* Nb2RhPt6 in C2/m: r2SCAN mean atomic volume 15 Å³/atom
* Ca2Pd6Zn9 in P6/mmm: r2SCAN E_f -0.5 eV/atom
* Rb4H3Cl in #65: HSE06 computed VBM–CBM gap 4.2 eV
* Pt2SnBi2 in #11: r2SCAN+rVV10 density of states at the Fermi level with spin-orbit coupling 0.40 per eV per atom